Calculations on ScPt5As [P4/mmm] (on the lattice of ScPt5P) with r²SCAN yield a density of states within about 0.2 eV of the Fermi energy of 0.187 states/eV per atom, a modulus of rigidity (Hill average) of 93.35 GPa, a VRH Young's modulus of 249.8 GPa, an elastic stiffness coefficient c11 of 361.7 GPa, an elastic stiffness coefficient c12 of 212.1 GPa and an elastic stiffness coefficient c13 of 201.2 GPa.
With r²SCAN, we obtain for Pt2 Se8 Sn1 Zr1 [P1, triclinic] (remark: doubtful: it includes the strain energy of another functional's geometry) a total-energy difference E − E(ordered P2/m) of -17.97 meV atom⁻¹.
With HSE06+BSE, we obtain for C2H12Al2N2 [P21/c, monoclinic] a binding energy of the first direct exciton of 1.049 eV, a lowest optically allowed excitonic transition energy of 4.771 eV and a 589 nm refractive index with excitonic contributions included of 1.780.
Calculations on ordered W0.25Mo0.75STe [P-6m2, hexagonal] with r2SCAN+D3(BJ) yield a unit-cell edge length a of 3.334 Å, a unit-cell parameter c of 26.56 Å, a mass density of 7.211 g/cm3, an average nearest-neighbor distance ⟨dNN⟩ of 2.566 Å, a min. Mo–1NN distance of 2.442 Å and a d_max from Mo to its first coordination shell of 2.689 Å.
With HSE, we obtain for Ag2 Tl1 [Cmcm, orthorhombic] a density of states within about 0.2 eV of the Fermi energy of 0.247 states/eV per atom, a modulus of rigidity (Hill average) of 16.99 GPa, a VRH Young's modulus of 45.82 GPa, a Hill-averaged Poisson ratio of 0.348, a longitudinal sound speed in the polycrystalline material of 2.550 km s⁻¹ and a polycrystalline shear wave velocity of 1.231 km s⁻¹.
Calculations on F2 Ge1 O6 P2 [P-3, trigonal] with r2SCAN+D3(BJ) yield a mass density of 3.436 g/cm3, an average nearest-neighbor distance ⟨dNN⟩ of 1.548 Å, a unit-cell edge length a of 4.803 Å, a unit-cell parameter c of 6.498 Å and a Ge-site bond length averaged over the 6 nearest neighbours of 1.864 Å.
With optB88-vdW, we obtain for Cu1 Y1 [Cmcm, orthorhombic] a calculated E_gap of 0.00 eV. Measurements on Cu1 Y1 (B2 (CsCl type), Pm-3m) find a band gap of 0 eV (a metal, no gap).
Calculations on Al2 O7 Ti2 [C2/c, monoclinic] (at 12 GPa) with TM yield a hole conductivity effective mass (directional harmonic mean) of 2.249 m_0.
With HSE, we obtain for Au2 La1 Li2 [I4/mmm, tetragonal] a V/N of 21.4 Å3/atom.
Calculations on As1 Sn1 Te3 [P21/m, monoclinic] with GGA-PBEsol yield a reflectance at 589 nm of 60.46 %, a n(589 nm) of 4.410, an imaginary part of the refractive index at 589 nm of 3.918, a n(193 nm) of 0.846 and an imaginary part of the refractive index at 193 nm of 2.026.
With HSE, we obtain for SrGaSiH [P3m1] a calculated E_gap of 0.95 eV.
With r²SCAN, we obtain for As1 B1 In3 P3 [Amm2, orthorhombic] a unit-cell edge length a of 3.994 Å, a lattice parameter b of 7.949 Å, a unit-cell parameter c of 11.35 Å, a mass density of 4.820 g/cm3 and an average nearest-neighbor distance ⟨dNN⟩ of 2.310 Å.